Calculated properties

## Ag1 Ni1 Pd4 Sn2 in P4/nmm
r2SCAN meta-GGA results
density: 10.84 g/cm³
mean distance to the nearest neighbour: 2.757 Å
lattice constant a: 4.175 Å
lattice constant c: 14.58 Å
mean distance from the Ni site to its 8 nearest neighbours: 2.719 Å

## Al4 Co3 Ru1 in Im-3m
DFT (PBEsol) results
density: 6.785 g/cm³
mean distance to the nearest neighbour: 2.484 Å
lattice constant a: 5.737 Å
mean distance from the Ru site to its 8 nearest neighbours: 2.484 Å

## Ag2 F12 Mg1 in P-4m2
r2SCAN+D3(BJ) results
density: 3.594 g/cm³
mean distance to the nearest neighbour: 1.929 Å
lattice constant a: 5.850 Å
lattice constant c: 6.319 Å
mean distance from the Ag site to its 6 nearest neighbours: 1.909 Å

## Bi2 Li1 Nb1 O6 in P2_1/c
HSE06 hybrid DFT results
density: 7.974 g/cm³
mean distance to the nearest neighbour: 2.046 Å
lattice constant a: 5.520 Å
lattice constant b: 5.953 Å
lattice constant c: 9.441 Å
β of the conventional cell: 124.5 °

## Cu3 V1 in Pmmn
r2SCAN meta-GGA results
density: 8.428 g/cm³
mean distance to the nearest neighbour: 2.498 Å
lattice constant a: 4.164 Å
lattice constant b: 5.401 Å
lattice constant c: 4.233 Å
shortest distance from Cu to another atom: 2.495 Å

## V2ReS3Se3 in Cm
r2SCAN+D3(BJ) results
density: 6.166 g/cm³
mean distance to the nearest neighbour: 2.376 Å
lattice constant a: 12.70 Å
lattice constant b: 3.196 Å
lattice constant c: 9.715 Å
β of the conventional cell: 122.0 °

## Au3 Cu4 Si1 in P4/mmm, at 9 GPa
r2SCAN meta-GGA results
density: 13.56 g/cm³
mean distance to the nearest neighbour: 2.586 Å

## B2 In2 Ru3 in Cmmm
r2SCAN meta-GGA results
density: 10.04 g/cm³
mean distance to the nearest neighbour: 2.351 Å
lattice constant a: 2.987 Å
lattice constant b: 21.04 Å
lattice constant c: 2.919 Å
mean distance from the In site to its 14 nearest neighbours: 2.960 Å